{"compound": "Bi2Sb", "space_group": "P-3m1", "method": "r2SCAN+rVV10", "spin polarisation of the current, negative for the minority spin [%]": 0.00, "root-mean-square Fermi velocity [10⁵ m/s]": 16.71, "lowest plasma frequency of any direction [eV]": 10.67, "resistivity times mean free path [10⁻¹⁶ Ω m²]": 7.4, "resistivity times mean free path, along the best axis [10⁻¹⁶ Ω m²]": 7.3, "resistivity times mean free path, along the worst axis [10⁻¹⁶ Ω m²]": 7.4}
{"compound": "Pr5OsTl2", "space_group": "Pbam", "method": "r²SCAN", "spin polarisation of the current, negative for the minority spin [%]": 0.00, "lowest plasma frequency of any direction [eV]": 2.16, "highest plasma frequency of any direction [eV]": 2.43, "resistivity times mean free path [10⁻¹⁶ Ω m²]": 27.2, "resistivity times mean free path, along the best axis [10⁻¹⁶ Ω m²]": 24.4, "resistivity times mean free path, along the worst axis [10⁻¹⁶ Ω m²]": 32.8}
{"compound": "InNb3S6", "space_group": "P-62m", "method": "r²SCAN", "spin polarisation of the current, negative for the minority spin [%]": 0.00, "lowest plasma frequency of any direction [eV]": 2.22, "highest plasma frequency of any direction [eV]": 2.50, "resistivity times mean free path [10⁻¹⁶ Ω m²]": 30.3, "resistivity times mean free path, along the best axis [10⁻¹⁶ Ω m²]": 27.7, "resistivity times mean free path, along the worst axis [10⁻¹⁶ Ω m²]": 37.3}
{"compound": "rock-salt SnP", "space_group": "Fm-3m", "method": "r²SCAN", "spin polarisation of the current, negative for the minority spin [%]": 0.00, "lowest plasma frequency of any direction [eV]": 8.87, "highest plasma frequency of any direction [eV]": 8.87, "resistivity times mean free path [10⁻¹⁶ Ω m²]": 9.2, "resistivity times mean free path, along the best axis [10⁻¹⁶ Ω m²]": 9.2, "resistivity times mean free path, along the worst axis [10⁻¹⁶ Ω m²]": 9.2}
{"compound": "CaCu4P2", "space_group": "R-3m", "method": "r²SCAN", "spin polarisation of the current, negative for the minority spin [%]": 0.00, "lowest plasma frequency of any direction [eV]": 2.76, "highest plasma frequency of any direction [eV]": 3.26, "resistivity times mean free path [10⁻¹⁶ Ω m²]": 29.2, "resistivity times mean free path, along the best axis [10⁻¹⁶ Ω m²]": 26.5, "resistivity times mean free path, along the worst axis [10⁻¹⁶ Ω m²]": 36.7}
{"compound": "pyrite-type SiP2", "method": "r²SCAN", "spin polarisation of the current, negative for the minority spin [%]": 0.00, "lowest plasma frequency of any direction [eV]": 2.81, "highest plasma frequency of any direction [eV]": 2.81, "resistivity times mean free path [10⁻¹⁶ Ω m²]": 39.9, "resistivity times mean free path, along the best axis [10⁻¹⁶ Ω m²]": 39.9, "resistivity times mean free path, along the worst axis [10⁻¹⁶ Ω m²]": 39.9}
{"compound": "Ta2GaC MAX phase", "method": "r²SCAN", "spin polarisation of the current, negative for the minority spin [%]": 0.00, "lowest plasma frequency of any direction [eV]": 2.81, "highest plasma frequency of any direction [eV]": 5.76, "resistivity times mean free path [10⁻¹⁶ Ω m²]": 13.0, "resistivity times mean free path, along the best axis [10⁻¹⁶ Ω m²]": 9.9, "resistivity times mean free path, along the worst axis [10⁻¹⁶ Ω m²]": 34.1}
{"compound": "NbNiH3", "space_group": "Cmcm", "method": "r²SCAN", "spin polarisation of the current, negative for the minority spin [%]": 0.00, "lowest plasma frequency of any direction [eV]": 2.99, "highest plasma frequency of any direction [eV]": 3.55, "resistivity times mean free path [10⁻¹⁶ Ω m²]": 16.6, "resistivity times mean free path, along the best axis [10⁻¹⁶ Ω m²]": 14.0, "resistivity times mean free path, along the worst axis [10⁻¹⁶ Ω m²]": 19.3}
{"compound": "α-Rh2As", "method": "r²SCAN", "spin polarisation of the current, negative for the minority spin [%]": 0.00, "lowest plasma frequency of any direction [eV]": 6.34, "highest plasma frequency of any direction [eV]": 6.34, "resistivity times mean free path [10⁻¹⁶ Ω m²]": 10.3, "resistivity times mean free path, along the best axis [10⁻¹⁶ Ω m²]": 10.3, "resistivity times mean free path, along the worst axis [10⁻¹⁶ Ω m²]": 10.3}
{"compound": "4Hb-TaS2", "method": "r²SCAN", "spin polarisation of the current, negative for the minority spin [%]": 0.00, "lowest plasma frequency of any direction [eV]": 1.10, "highest plasma frequency of any direction [eV]": 4.25, "resistivity times mean free path [10⁻¹⁶ Ω m²]": 17.1, "resistivity times mean free path, along the best axis [10⁻¹⁶ Ω m²]": 11.8, "resistivity times mean free path, along the worst axis [10⁻¹⁶ Ω m²]": 172.8}
{"compound": "TaW", "space_group": "Pm-3m", "method": "r²SCAN", "spin polarisation of the current, negative for the minority spin [%]": 0.00, "lowest plasma frequency of any direction [eV]": 8.06, "highest plasma frequency of any direction [eV]": 8.06, "resistivity times mean free path [10⁻¹⁶ Ω m²]": 6.2, "resistivity times mean free path, along the best axis [10⁻¹⁶ Ω m²]": 6.2, "resistivity times mean free path, along the worst axis [10⁻¹⁶ Ω m²]": 6.2}
{"compound": "Ni3Zn2Ga", "space_group": "P-3m1", "method": "r²SCAN", "spin polarisation of the current, negative for the minority spin [%]": 0.00, "lowest plasma frequency of any direction [eV]": 6.37, "highest plasma frequency of any direction [eV]": 6.55, "resistivity times mean free path [10⁻¹⁶ Ω m²]": 7.2, "resistivity times mean free path, along the best axis [10⁻¹⁶ Ω m²]": 7.0, "resistivity times mean free path, along the worst axis [10⁻¹⁶ Ω m²]": 7.6}